compound	symmetry	method	result
CuPt15Ni4	P4/mmm, no. 123	r²SCAN	occupation n_3d per Ni atom 8.7; centroid of the occupied Ni 3d PDOS (EF = 0) -2.01 eV; occupation n_5d per Pt atom 8.9; centroid of the occupied Pt 5d PDOS (EF = 0) -3.61 eV; occupation n_3d per Cu atom 9.7; centroid of the occupied Cu 3d PDOS (EF = 0) -2.28 eV
ThPN3	Cmcm, no. 63	r²SCAN	occupation n_2p per N atom 4.1; N 2p-band center vs. VBM (occupied states) -2.65 eV
Zn3NiY4	P4/mmm, no. 123	r²SCAN	occupation n_4d per Y atom 2.4; centroid of the occupied Y 4d PDOS (EF = 0) -1.82 eV; occupation n_3d per Ni atom 8.9; centroid of the occupied Ni 3d PDOS (EF = 0) -1.74 eV; occupation n_3d per Zn atom 9.9; centroid of the occupied Zn 3d PDOS (EF = 0) -7.24 eV
Sn4In3MgSr2	P-4m2, no. 115	r²SCAN	occupation n_5p per Sn atom 3.1; centroid of the occupied Sn 5p PDOS (EF = 0) -2.76 eV
TaRh2Pt4	C2/m	r²SCAN	occupation n_5d per Ta atom 3.7; centroid of the occupied Ta 5d PDOS (EF = 0) -3.54 eV; occupation n_4d per Rh atom 8.2; centroid of the occupied Rh 4d PDOS (EF = 0) -2.80 eV; occupation n_5d per Pt atom 8.9; centroid of the occupied Pt 5d PDOS (EF = 0) -3.69 eV
C8H18Cd2Cl4N2O6	P21/c, no. 14	r2SCAN+rVV10	occupation n_2p per N atom 3.3; N 2p-band center vs. VBM (occupied states) -7.24 eV; occupation n_1s per H atom 0.6; H 1s-band center vs. VBM (occupied states) -5.88 eV; occupation n_4d per Cd atom 10; Cd 4d-band center vs. VBM (occupied states) -6.30 eV
MnAu2Zn8	Immm	r²SCAN	occupation n_3d per Mn atom 5.9; centroid of the occupied Mn 3d PDOS (EF = 0) -2.93 eV; occupation n_5d per Au atom 9.8; centroid of the occupied Au 5d PDOS (EF = 0) -5.46 eV; occupation n_3d per Zn atom 10; centroid of the occupied Zn 3d PDOS (EF = 0) -7.79 eV
ScSe2	C2/m	r²SCAN	occupation n_3d per Sc atom 1.6; occupation n_4p per Se atom 4.6; Se 4p-band center vs. VBM (occupied states) -2.44 eV
AlGaIrRu	Pmmm, no. 47	r²SCAN	occupation n_4p per Ga atom 2.1; centroid of the occupied Ga 4p PDOS (EF = 0) -4.37 eV; occupation n_3p per Al atom 2.0; centroid of the occupied Al 3p PDOS (EF = 0) -4.38 eV
Hf3Rh4Ag	R-3m	r²SCAN	occupation n_5d per Hf atom 2.8; centroid of the occupied Hf 5d PDOS (EF = 0) -3.38 eV; occupation n_4d per Rh atom 8.3; centroid of the occupied Rh 4d PDOS (EF = 0) -3.22 eV; occupation n_4d per Ag atom 9.7; centroid of the occupied Ag 4d PDOS (EF = 0) -5.24 eV
Tl3PbCu2F9	C2	r2SCAN+U	occupation n_6s per Tl atom 1.9; Tl 6s-band center vs. VBM (occupied states) -2.20 eV; occupation n_6p per Tl atom 0.5; Tl 6p-band center vs. VBM (occupied states) -3.09 eV; occupation n_6s per Pb atom 1.8; Pb 6s-band center vs. VBM (occupied states) -4.54 eV
LiCrVP2O8F2	P1, no. 1	r2SCAN+U	occupation n_2p per O atom 5.0; O 2p-band center vs. VBM (occupied states) -3.74 eV; occupation n_2p per F atom 5.6; F 2p-band center vs. VBM (occupied states) -5.13 eV
MoCdCsF6	Imma, no. 74	r2SCAN+U	occupation n_5p per Cs atom 6.0; Cs 5p-band center vs. VBM (occupied states) -7.39 eV; occupation n_4d per Cd atom 9.9; Cd 4d-band center vs. VBM (occupied states) -6.67 eV; occupation n_4d per Mo atom 3.8; Mo 4d-band center vs. VBM (occupied states) -2.47 eV
Pt2TiHf3N	Immm, no. 71	r²SCAN	occupation n_2p per N atom 4.1; centroid of the occupied N 2p PDOS (EF = 0) -5.02 eV
HfMoN	P4/nmm	r²SCAN	occupation n_5d per Hf atom 2.4; centroid of the occupied Hf 5d PDOS (EF = 0) -3.84 eV; occupation n_4d per Mo atom 5.1; centroid of the occupied Mo 4d PDOS (EF = 0) -2.36 eV; occupation n_2p per N atom 4.1; centroid of the occupied N 2p PDOS (EF = 0) -5.15 eV
La4Ba2As3O2	I4/mmm, no. 139	r2SCAN+rVV10	occupation n_4s per As atom 1.6; centroid of the occupied As 4s PDOS (EF = 0) -10.47 eV; occupation n_4p per As atom 4.1; centroid of the occupied As 4p PDOS (EF = 0) -2.52 eV; occupation n_2p per O atom 4.8; centroid of the occupied O 2p PDOS (EF = 0) -4.97 eV